Task: estimate the r²SCAN result for YB2C2 (P4/mbm).
Answer: theoretical density 4.38 g/cm³, atomization energy per atom 6.87 eV atom⁻¹ and DOS at EF 0.182 per eV per atom

Task: estimate the r²SCAN result for AgPt2 (P-3m1).
Answer: theoretical density 17.49 g/cm³, energy above the convex hull of competing phases 33 meV atom⁻¹, atomization energy per atom 4.76 eV atom⁻¹ and DOS at EF 0.94 per eV per atom

Q: What does HSE give for InLi4F7 (F-43m)?
A: The calculated smallest direct gap is 8.11 eV and the calculated E_gap with SO coupling is 8.10 eV.

Task: estimate the r²SCAN result for the (110) surface of Sr2CoN2 (I4/mmm).
Answer: specific surface energy 0.6 J/m^2

Task: estimate the r2SCAN+DMFT at 600 K with a fixed double counting result for Al5Co6Si (Cmmm).
Answer: magnetic-ion share of the DMFT DOS at the gap edge where that share is smaller (0 if gapless or if a wide band sets the gap) 0.00 %

Task: estimate the HSE result for LuVO3 (Pnma).
Answer: formation energy per atom -3.2 eV atom⁻¹

Q: What does r2SCAN+DMFT at 600 K with a fixed double counting, paramagnetic give for Co5Mn6Ge (Pmmm) (double counting: fixed, bands: r2scan, kelvin: 600)?
A: The energy gap from paramagnetic DMFT is 0.0 eV, the maximum persistent local magnetic moment along one axis in the paramagnetic state (DMFT) is 3.34 Bohr magnetons and the largest single-axis instantaneous local moment from dynamical mean-field theory is 3.54 Bohr magnetons.

Experimentally, NiMg2H4 (low-temperature monoclinic, C2/c) has a band gap of 1.68 eV (powder, resistivity and reflection).
Task: estimate the HSE result for NiMg2H4 (Imm2).
Answer: calculated band-gap energy 0.9 eV